| crystal | case | theory | remark | result |
|---|---|---|---|---|
| SiO2/Si(001) (model 3) | Si atom (bonded to 3 O at 1.61 to 1.62 Å and 1 Cl at 2.03 Å; bonded to the added Cl; 3.7 Å into the amorphous SiO2 from the interface) at an O dangling bond (backed by one Si) with Cl in place of the O (charge 0; 5.5 Å into the amorphous SiO2 from the interface) in a stack | r2SCAN ΔSCF on HSE06 geometries | atoms' shifts narrowly missed their lab check; one small model of the interface; the frozen core made Si's shifts 12% too large in test molecules | XPS binding-energy shift of Si 2p from the same atom's defect-free value 0.43 eV |
| SiO2 on 4H-SiC(0001) and (000-1) | Si atom (bonded to 3 O at 1.60 to 1.65 Å and 1 Cl at 2.01 Å; bonded to the added Cl; 4.6 Å into the amorphous SiO2 from the interface at the Si face (0001) of 4H-SiC) at a Si dangling bond (backed by three O) with added Cl (charge 0; 5.0 Å into the amorphous SiO2 from the interface at the Si face (0001) of 4H-SiC) in a stack | r2SCAN ΔSCF on HSE06 geometries | atoms' shifts narrowly missed their lab check; one small model of the interface; the frozen core made Si's shifts 12% too large in test molecules; includes this model's interface dipole | Si 2p binding energy shift with respect to the average in the interior of defect-free 4H-SiC 2.56 eV |